{"compound": "wurtzite GaN", "system": "Mg on the Ga site, using elemental reference phases for the atomic chemical potentials", "method": "rev-vdW-DF2 with HSE06 band edges", "remark": "not checked against measurements", "formation energy ΔE_f with the Fermi level at the center of the bandgap [eV]": 0.24, "most stable charge state with the Fermi level at midgap [e]": -1}
{"compound": "ZnInGaO₄", "space_group": "R3m", "system": "Ti on the Zn site, using elemental reference phases for the atomic chemical potentials", "method": "r²SCAN with HSE06 band edges", "remark": "not checked against measurements", "formation energy ΔE_f with the Fermi level at the center of the bandgap [eV]": -6.24, "most stable charge state with the Fermi level at midgap [e]": 2}
{"compound": "GeSi₃", "space_group": "P4̄m2", "system": "Ru on the Si site, at the 1c position of the ordered alloy, a site surrounded by 4 Si at 2.36 Å on average, with chemical potentials set to their elemental values", "method": "DFT-HSE06", "remark": "a hybrid suits this metal reservoir poorly; not checked against measurements", "formation energy ΔE_f with the Fermi level at the center of the bandgap [eV]": 0.81, "most stable charge state with the Fermi level at midgap [e]": 0.00, "defect formation energy at the valence band maximum (q = 0) [eV]": 0.81}
{"compound": "HfZrO4", "space_group": "Cmmm", "system": "interstitial Cu, with the pure elements as reservoirs", "method": "r²SCAN with HSE06 band edges", "remark": "a lower state may be missing; not checked against measurements", "formation energy ΔE_f with the Fermi level at the center of the bandgap [eV]": 1.78, "most stable charge state with the Fermi level at midgap [e]": 1}